Simulation summary

With r²SCAN+U+rVV10, we obtain for Mn2Li11Cl15 (#71) a formation energy of -1.94 eV/atom.